First-principles data

PET-OMAD-S (machine-learned potential) gives LiBS2 (space group I-42d) an elastic constant C44 of 53.66 GPa, a Poisson's ratio (Hill average) of 0.255, a longitudinal speed of sound in a polycrystal of 7.276 km/s, a transverse speed of sound in a polycrystal of 4.172 km/s and an elastic Debye temperature of 566.0 K.
DFT (PBEsol) predicts that the (11-20) surface of YScAl2N4 (space group R-3m) (6.2 Å film) has a calculated band gap of 1.41 eV.
DFT (PBE) gives the (010) facet of PtPdSi2 (space group Pmc21) (12.2 Å film) a work function of 4.76 eV.
DFT (PBEsol) predicts that Ga2AlInO6 (space group Cm) (remark: doubtful: it includes the strain energy of another functional's geometry) has an energy of mixing from GaAlO3 and GaInO3 in the Cm structure of -8.514 meV/atom.
rev-vdW-DF2 gives GeBi2Te4 (space group R3m) a lattice constant a of 4.354 Å and a lattice constant c of 41.64 Å.
DFT-LDA gives a freestanding sheet of ReSSe (space group R3m) (5 layers) a density of states within about 0.2 eV of the Fermi level of 0.689 states/eV per atom.
DFT-LDA predicts that Li2BrCl (space group P4/mmm) has a transverse speed of sound in a polycrystal of 2.767 km/s and an elastic Debye temperature of 353.6 K.
DFT (r2SCAN) gives TaMoS2Se2 (space group R3m) a density of states within about 0.4 eV of the Fermi level of 0.332 states/eV per atom.
DFT-LDA predicts that the (11-20) surface of YAlO3 (space group R-3c) (5.3 Å film) has an electron affinity of 2.74 eV.
PET-OMat-S (machine-learned potential) gives the (110) surface of Co (space group Fm-3m) (10.0 Å film) a surface energy of 2.50 J/m². In the lab, Co (Fm-3m) shows a mean surface energy of 1.95 J/m² (solid at melting point).
DFT (PBEsol) gives AlGa3AsP3 (space group R3m) (remark: doubtful) a mean electronic relative permittivity of 10.55 and a long-wavelength refractive index (mean over directions) of 3.249.
PBE+D3(BJ) gives Ru2Br3I3 (space group Amm2) an energy of formation of -0.45 eV per atom.
PBE0@PBE gives the (10-10) facet of wurtzite ZnS (6.7 Å film) a calculated band gap of 4.22 eV. In experiments on bulk ZnS (2H, P63mc), the band gap is 3.91 eV (2 K, gap at Gamma).
DFT (PBE) predicts that Cs2LiInBr6 (space group Fm-3m) has a lattice constant a of 11.08 Å.
DFT-LDA gives the (10-10) facet of SnGe (space group P63mc) (7.5 Å film, hydrogen-capped) an ionization potential of 4.64 eV.
r2SCAN+rVV10 predicts that a neutral Sn vacancy defect in Ag4In2SnSb (space group Pmm2) (32-atom cell) has a density of states within about 0.4 eV of the Fermi level of 0.350 states/eV per atom.
DFT-LDA predicts that a freestanding sheet of monoclinic InSe (2 layers) has a mean electron mass of 0.32 electron masses.
DFT (r2SCAN) gives a Br-on-S substitution (site 1 of 2) in Mg2Hg2SeS3 (space group Fmm2) (1 in 12) a lattice constant a of 8.316 Å, a lattice constant b of 8.498 Å, a lattice constant c of 11.67 Å, a mean distance from the doped site to its 4 nearest neighbours of 2.914 Å and a change in volume per atom of 2.671 %.
GLLB-SC gives a freestanding sheet of WSSe (space group P-3m1) (1 layer) a mean electron mass of 0.35 electron masses.
DFT (PBE) gives the (100) facet of Ti2GaSeS2 (space group C2) (10.6 Å film) (remark: doubtful: it includes the strain energy of another functional's geometry) a surface energy of 0.14 J/m².
GFN1-xTB (tight binding) gives Ga6BiPO14 (space group R3m) (remark: doubtful: the cell and its end members may not have kept one structure) an energy of mixing from Ga3PO7 and Ga3BiO7 in the R3m structure of 9.940 meV/atom.
DFT (PBEsol) predicts that Ir4AlGa3 (space group Im-3m) has a transverse speed of sound in a polycrystal of 2.049 km/s and an elastic Debye temperature of 288.0 K.
DFT (PBEsol) gives a Cr-on-Mn substitution in MnS (space group Fm-3m) (25% Cr) (remark: not the ground state) a lattice constant a of 4.945 Å, a mean distance from the doped site to its 6 nearest neighbours of 2.473 Å and a change in volume per atom of -0.291 %.
SevenNet-l3i5 (machine-learned potential) predicts that the (11-20) facet of Ti2VCN2 (space group P3m1) (4.4 Å film) has a surface energy of 2.73 J/m².
DFT (PBEsol) gives the (100) facet of BaCoNiAs2 (space group I-4m2) (8.1 Å film) (remark: doubtful: it includes the strain energy of another functional's geometry) a surface energy of 0.95 J/m².
PET-OMat-S (machine-learned potential) gives GaAl5PSb3As2 (space group Pm) a bulk modulus of 57 GPa.
DFT (r2SCAN) predicts that GaAlSbP (space group Cm) (remark: doubtful: it includes the strain energy of another functional's geometry) has an energy of mixing from GaAlP2 and GaAlSb2 in the Cm structure of 69.14 meV/atom.
DFT (PBEsol) predicts that a (110)-oriented slab of BaTe (about 10 Å thick) has an electron affinity of 2.58 eV.
PBE0@PBE predicts that the (010) facet of Cd2ZnSeTe2 (space group Imm2) (6.6 Å film) has a calculated band gap of 2.58 eV.
DFT-LDA predicts that the (110) surface of FeCoNi2 (space group Pmmm) (6.0 Å film) (remark: doubtful: it includes the strain energy of another functional's geometry) has a surface energy of 3.00 J/m².
DFT (PBE) predicts that the (11-20) surface of rhombohedral Sb (space group R-3m) (17.5 Å film) has a work function of 4.33 eV. As measured, Sb (R-3m) has a work function of 4.55 eV (polycrystal, preferred literature value).
SevenNet-l3i5 (machine-learned potential) gives the (001) facet of stishovite (SiO2) (8.1 Å film) a surface energy of 2.42 J/m². Experiment gives SiO2 (phase not stated) a mean surface energy of 0.287 J/m² (surface free energy in vacuo).